Simulation summary

Compound & Space group & Functional & Net moment [μB per atom] \\
\hline
Ta4B5C & Cmcm & DFT-r2SCAN & 0.00 \\
MgB2Se4 & I-4 & r²SCAN+rVV10 & 0.00 \\
La10Tl3I4 & P31m & DFT-r2SCAN & 0.13 \\
orthorhombic perovskite KNbO3 & - & r²SCANh & 0.00 \\
YCuOSe & P4/nmm & DFT-PBE & 0.00 \\
HSi2O3Br & R3 & rev-vdW-DF2 & 0.00 \\
YAcNb2O8 & C2 & DFT-r2SCAN & 0.00 \\
Cs2Cu4ClF11 & C2 & DFT-r2SCAN & 0.00 \\
(SCl2)(SF6)(Cl2)2 & P1 & r²SCAN+D4 & 0.00 \\
ScBC & Cmcm & rev-vdW-DF2 & 0.00 \\
MnS2 & P21/m & DFT-PBE & 0.00 \\
NiMnAc2O6 & R-3 & r²SCAN+U & 0.50 \\